DFT results

Formula, Space group, Functional, Remark, Mixing energy relative to Al5InP6 and Al5InAs6 in the Cm structure [meV per atom]
Al5InAs3P3, P1, hybrid DFT (HSE06), doubtful: it includes the strain energy of another functional's geometry, 2.864